First-principles data

When the (321) surface of cubic Ac2MgIn in Fm-3m, #225 is calculated with PBEsol, the work function is 3.10 eV.
When the (10-2) surface of monoclinic Na3Zr4Se7 in C2/m, #12 is calculated with r²SCAN, the work function is 3.27 eV.
We ran r²SCAN+rVV10 on the (10-10) surface of trigonal Pt2Hg in P-3m1, #164 and found that its work function is 4.95 eV.
When the (0001) surface of trigonal Zr2CH2 in P-3m1, #164 is calculated with r²SCAN, the work function is 3.63 eV.
When the (101) surface of tetragonal TaWSi4 in P4/mmm, #123 is calculated with r²SCAN+rVV10, the work function is 5.10 eV.
When the (100) surface of tetragonal ScRh2In in I4/mmm, #139 is calculated with r²SCAN, the work function is 4.33 eV.
We ran r²SCAN on the (10-10) surface of hexagonal Ac5Pb3Ge in P6_3/mcm, #193 and found that its work function is 3.93 eV.
When the (0001) surface of hexagonal Sc3B4O in P-6m2, #187 is calculated with r²SCAN, the work function is 4.17 eV.